{"compound": "Pt(111)/w-AlN(0001)/Pt(111) capacitor in short circuit", "system": "8 cation planes thick, fcc Pt strained to fit the film, single domain, with 1/3 F added for each outermost cation at its top interface, polarized toward the top interface", "method": "RPBE on r2SCAN+rVV10 geometries", "remark": "not checked against measurements; an electrode reconstructed", "out-of-plane electric field in the film (negative if it opposes the polarization) [MV/cm]": -3.0}